Calculated properties

Task: estimate the r2SCAN+rVV10 shifted to the HSE06 gap result for UIBr3 (C2/m).
Answer: refractive index at long wavelengths 2.02, electronic permittivity 4.10, refractive index at 589 nm 2.12, birefringence at long wavelengths 0.149, birefringence at 589 nm 0.199 and onset of direct absorption at 1 per μm 2.62 eV

Q: What does DFT (r2SCAN) give for La2MgSn (P4/mmm)?
A: The elastic constant (C11) is 87.8 GPa, the elastic constant (C12) is 2.2 GPa, the elastic constant (C13) is 42.7 GPa, the elastic constant (C33) is 67.0 GPa, the elastic constant (C44) is 39.2 GPa and the elastic constant (C66) is 15.1 GPa.

Task: estimate the DFT (r2SCAN) result for PbAl5Ra5 (P-6m2).
Answer: mean interband ε2 from 800 to 2500 nm 21

Q: What does DFT (r2SCAN) give for La4Ni2InGe4 (C2/m)?
A: The electrons per atom (filled shells, La 5d) is 2.2, the band centre from the Fermi level (filled shells, La 5d) is -2.20 eV, the electrons per atom (filled shells, La 4f) is 0.2, the band centre from the Fermi level (filled shells, La 4f) is -1.45 eV, the electrons per atom (filled shells, Ni 3d) is 8.8 and the band centre from the Fermi level (filled shells, Ni 3d) is -1.70 eV.

Q: What does r2SCAN+U+rVV10 give for MnPbSrCl6 (P-31c)?
A: The electron mass (in the ab plane) is 1.2 m_e and the electron mass (along c) is 0.94 m_e.

Task: estimate the DFT (r2SCAN) result for AgK2 (P6/mmm).
Answer: interband ε2 (0.5 eV) 4.8, interband ε2 (0.75 eV) 7.0, interband ε2 (1 eV) 14, interband ε2 (1.25 eV) 9.2, interband ε2 (1.5 eV) 8.6 and interband ε2 (2 eV) 9.2

Task: estimate the DFT (r2SCAN) result for AlGe (P-1).
Answer: mean Bader charge (Al) 1.71 e and mean Bader charge (Ge) -1.71 e

Q: What does DFT (r2SCAN) give for ZnTiLa2Sb2O2 (P-4m2)?
A: The volume is 21.7 Å³ per atom.